DFT results

Calculations on the reaction [C6H5N]H* + SiH3(NSi2H6) → [C6H5N]SiH3* + disilazane at a full inhibitor layer of aniline (bound by aniline → C6H6N* + ½ H2; 2.7 per nm²) on bare W(110) (1.48 nm² cell) with optB88-vdW//r2SCAN+rVV10 (remark: not checked against measurements; other bonds change too) yield a reaction energy (from the separated reactants to the adsorbed products) of -1.22 eV and a reaction energy (from the separated reactants to the separated products) of -0.49 eV. Calculations on the reaction C8H18O3P* + H2 → OctPO3H2 + H* at a full inhibitor layer of octylphosphonic acid (bound by OctPO3H2 → PC8H18O3* + ½ H2; 5.4 per nm²) on pristine Cu(111) (1.48 nm² cell) with r2SCAN+rVV10 (remark: this method missed its lab check on layers' densities and losses; other bonds change too) yield a reaction energy (from the separated reactants to the separated products) of 1.65 eV and a desorption energy of the gaseous product of 1.27 eV. With optB88-vdW//r2SCAN+rVV10, we obtain for the reaction MoF6 → MoF4* + F* + F* at a full inhibitor layer of pyridine (bound by pyridine → C5H4N* + ½ H2; 4.6 per nm²), less one molecule per cell, on pristine Mo(110) (1.54 nm² cell) (remark: not checked against measurements; the inhibitors move aside, over an unknown barrier) a reaction energy (from the separated reactants to the adsorbed products) of -3.33 eV. Calculations on the reaction RuO4 → RuO3* + O* at a full inhibitor layer of 1-octanethiol (bound by OctSH → C8H17S* + ½ H2; 5.7 per nm²), less one molecule per cell, on pristine Ru(0001) (1.57 nm² cell) with r2SCAN+rVV10 (remark: not checked against measurements; the reference layer relaxed to a lower form) yield a reaction energy (from the separated reactants to the adsorbed products) of -4.42 eV. Calculations on the reaction C4H9S* → C4H8 + SH* at a full inhibitor layer of butanethiol (bound by BuSH → C4H9S* + ½ H2; 5.4 per nm²) on pristine Pt(111) (1.67 nm² cell) with rev-vdW-DF2//r2SCAN+rVV10 (remark: r2SCAN+rVV10 missed its lab check on layers' densities and losses; the reference surface relaxed to a lower form) yield a reaction energy (to the separated products) of 1.11 eV. Calculations on the reaction C2H3O2* + H2O → AcOH + OH* at a full inhibitor layer of acetic acid (bound by AcOH → C2H3O2* + ½ H2; 6.8 per nm²) on pristine Co(0001) (1.47 nm² cell) with optB88-vdW//r2SCAN+rVV10 (remark: r2SCAN+rVV10 missed its lab check on layers' densities and losses; other bonds change too) yield a reaction energy (from the separated reactants to the separated products) of 0.16 eV. With optB88-vdW//r2SCAN+rVV10, we obtain for the reaction O-H* + Ru(C6H6)(chd) → O-Ru(C6H6)(chd·H)* (Ru(C6H6)(chd) = (benzene)(1,3-cyclohexadiene)ruthenium) on O-terminated TiN(111) with 1 ML O on the sites of the next N layer and H on 1/3 of the O atoms (0.93 nm² cell) (remark: not checked against measurements) a reaction energy (from the separated reactants to the adsorbed products, with the surface annealed) of -0.74 eV. Calculations on the reaction MoOCl(μ-O)* + H2 → MoHCl(OH)(μ-O)* on Si(100)-(2×1), with one H on each dimer atom, carrying the product of Si-H* + MoO2Cl2 → Si-MoO2Cl* + HCl (with one of its O inserted into a bond of the surface) (1.18 nm² cell) with HSE06-D3(BJ)//r2SCAN+rVV10 (remark: not checked against measurements; a structure isn't fully relaxed; the path runs on past a lower product; the path was followed in a higher electronic state; the precursor's own reaction is doubtful) yield a reaction energy (from the separated reactants to the adsorbed products) of -0.37 eV. With rev-vdW-DF2//r2SCAN+rVV10, we obtain for the reaction EtOH → OEt* + H* (by O-H scission, on the surface's metal atoms; EtOH = ethanol) on clean distorted cubic-phase TaN(100) (1.54 nm² cell) (remark: not checked against measurements; a structure isn't fully relaxed; its electronic state is in doubt; the ideal slab's distortion is peculiar to this cell) a reaction energy (from the separated reactants to the adsorbed products) of -2.22 eV. Calculations on the reaction Ge-H* + GeCl4 → Ge-GeCl3* + HCl on H-terminated Si0.5Ge0.5(100)-(2×1) (one H per dimer atom) (1.22 nm² cell) with HSE06-D3(BJ)//r2SCAN+rVV10 (remark: not checked against measurements; one random arrangement of the alloy) yield a reaction energy (from the separated reactants to the separated products) of -0.68 eV. With rev-vdW-DF2//r2SCAN+rVV10, we obtain for the reaction Ru(tmm)(CO)3 → Ru(tmm)(CO)2* + CO (Ru(tmm)(CO)3 = tricarbonyl(trimethylenemethane)ruthenium) at a full inhibitor layer of 1,3-diisopropylimidazol-2-ylidene (bound by IiPr + H* → C9H17N2*; 0.7 per nm²) on amorphous SiO2 with 4.1 OH per nm² (1.45 nm² cell) (remark: not checked against measurements; one patch of a glass that a learned potential made; the slab has a lower form) a reaction energy (from the separated reactants to the adsorbed products) of 0.28 eV and a reaction energy (from the separated reactants to the separated products) of 0.55 eV. With r2SCAN+rVV10, we obtain for the reaction Mo(CO)6 → MoC6O6* (in which the surface's O-H bond parts) on hydroxylated wz-ZnO(0001) slab with a bridging OH surface density of 5.6 nm⁻² (1.08 nm² cell) (remark: not checked against measurements; the polar slab has an unscreened field) a reaction energy (from the separated reactants to the adsorbed products, with the surface annealed) of -1.46 eV. Calculations on the reaction [C4H9S]* + HfCp(OMe)3 → OMe* + [C4H9S]Hf(C5H5)(OMe)2 (HfCp(OMe)3 = (cyclopentadienyl)trimethoxohafnium) at a full inhibitor layer of butanethiol (bound by BuSH + OH* → C4H9S* + H2O; 3.3 per nm²) on a-HfO2 with an OH site density of 6.7 sites/nm² (1.19 nm² cell) with r2SCAN+rVV10 (remark: not checked against measurements; one patch of a glass that a learned potential made) yield a reaction energy (from the separated reactants to the separated products) of 0.04 eV. With optB88-vdW//r2SCAN+rVV10, we obtain for the reaction O-H* + Zr(NMe2)4 → O-Zr(NMe2)3* + HNMe2 (Zr(NMe2)4 = tetrakis(dimethylamido)zirconium) at a full inhibitor layer of butanethiol (bound by BuSH + OH* → C4H9S* + H2O; 3.0 per nm²) on hydroxylated monoclinic ZrO2(-111) with 4.5 bridging OH nm⁻² (1.33 nm² cell) (remark: not checked against measurements; other bonds change too) a reaction energy (from the separated reactants to the adsorbed products) of -1.12 eV and a reaction energy (from the separated reactants to the separated products) of -1.50 eV. Calculations on the reaction O-H* + MoO2Cl2 → O-MoO2Cl* + HCl at a full inhibitor layer of acetylacetone (enol) (bound by Hacac + OH* → C5H7O2* + H2O; 2.8 per nm²), less one molecule per cell, on model of the native oxide film on cobalt, wurtzite CoO(0001) with bridging OH at a surface density of 5.7 nm⁻² (1.40 nm² cell) with optB88-vdW//r2SCAN+rVV10 (remark: not checked against measurements; other bonds change too; this method nearly closes the oxide's gap) yield a reaction energy (from the separated reactants to the adsorbed products) of -2.96 eV and a reaction energy (from the separated reactants to the separated products) of -2.43 eV. Calculations on the reaction O-H* + Ru(EtCp)2 → O-Ru(EtCp)* + EtCpH (Ru(EtCp)2 = bis(ethylcyclopentadienyl)ruthenium) at a full inhibitor layer of pyridine (bound by pyridine → C5H4N* + H*; 2.0 per nm²), less one molecule per cell, on amorphous MoO3 with 4.1 OH per nm² (a model of molybdenum's native oxide) (1.46 nm² cell) with rev-vdW-DF2//r2SCAN+rVV10 (remark: not checked against measurements; a structure isn't fully relaxed; one patch of a glass that a learned potential made) yield a reaction energy (from the separated reactants to the adsorbed products) of 0.10 eV. With r2SCAN+rVV10, we obtain for the reaction O-H* + Ru(dmbd)(CO)3 → O-Ru(CO)3(dmbd·H)* (Ru(dmbd)(CO)3 = tricarbonyl(2,3-dimethylbutadiene)ruthenium) on a-InGaZnO4 with an OH site density of 6.9 sites/nm² (1.16 nm² cell) (remark: not checked against measurements; one patch of a glass that a learned potential made; the slab has a lower form) a reaction energy (from the separated reactants to the adsorbed products) of 0.20 eV. Calculations on the reaction HfCp(OMe)3 → Hf(OMe)3* + C5H5* (HfCp(OMe)3 = (cyclopentadienyl)trimethoxohafnium) on amorphous RuO2 film on Ru(0001) bearing 3.8 OH/nm² (model of the native oxide on Ru) (1.57 nm² cell) with r2SCAN+rVV10 (remark: not checked against measurements; one patch of a glass that a learned potential made) yield a reaction energy (from the separated reactants to the adsorbed products, with the surface annealed) of -2.32 eV. With optB88-vdW//r2SCAN+rVV10, we obtain for the reaction Ru(chd)(CO)2* + H2 → RuH(CO)2(chd·H)* (and then RuC8H10O2 leaves to the gas) on amorphous Ta2O5 at an OH density of 4.7 per nm² with adsorbed Ru(chd)(CO)2*, formed by loss of CO from Ru(chd)(CO)3 (1.27 nm² cell) (remark: not checked against measurements; one patch of a glass that a learned potential made; the precursor's own reaction is doubtful; the slab has a lower form) a reaction energy (from the separated reactants to the adsorbed products) of -0.36 eV, a reaction energy (from the separated reactants to the separated products) of 0.90 eV and a desorption energy of the gaseous product of 1.27 eV. With ωB97M-V//r2SCAN+rVV10, we obtain for the reaction Ru(tmm)(CO)3 → RuC7H6O3* (in which its C bonds to the surface's O; Ru(tmm)(CO)3 = tricarbonyl(trimethylenemethane)ruthenium) on bare amorphous Al2O3 surface (1.11 nm² cell) (remark: not checked against measurements; one patch of a glass that a learned potential made) a reaction energy (from the separated reactants to the adsorbed products) of -1.21 eV. Calculations on the reaction C4H9S* → C4H9* + S* at a full inhibitor layer of butanethiol (bound by BuSH → C4H9S* + H*; 5.1 per nm²) on clean (001) surface of C54-TiSi2 (1.57 nm² cell) with optB88-vdW//r2SCAN+rVV10 (remark: r2SCAN+rVV10 missed its lab check on layers' densities and losses; the products may lie far above their lowest places; the slab has a lower form) yield a reaction energy (to the adsorbed products) of 0.56 eV. With ωB97M-V//r2SCAN+rVV10, we obtain for the reaction MoOCl3* + H2 → MoHCl3(OH)* on (0001)-oriented AlN (uppermost Al sites ¾ NH2, ¼ NH3) with N-bound MoOCl3 left by HCl elimination between MoOCl4 and a surface N-H group (1.00 nm² cell) (remark: not checked against measurements; the polar slab has an unscreened field; the precursor's own reaction is doubtful) a reaction energy (from the separated reactants to the adsorbed products) of 0.33 eV. With r2SCAN+rVV10, we obtain for the reaction MoO2Cl2 → MoOCl2* + O* at a full inhibitor layer of butanethiol (bound by BuSH → C4H9S* + H*; 4.4 per nm²) on clean NiSi(010) facet (space group No. 62 in the Pnma setting, shortest lattice vector b) (1.13 nm² cell) (remark: not checked against measurements; other bonds change too; the slab has a lower form) a reaction energy (from the separated reactants to the adsorbed products) of -1.27 eV. Calculations on the reaction N-H* + Hf(NMe2)4 → N-Hf(NMe2)3* + HNMe2 (Hf(NMe2)4 = tetrakis(dimethylamido)hafnium) on β-Si3N4(0001) (surface groups per nm²: 6.0 Si-H, 6.0 NH) (1.50 nm² cell) with optB88-vdW//r2SCAN+rVV10 (remark: not checked against measurements; the gaseous product is hardly bound there) yield a reaction energy (from the separated reactants to the adsorbed products) of -0.01 eV.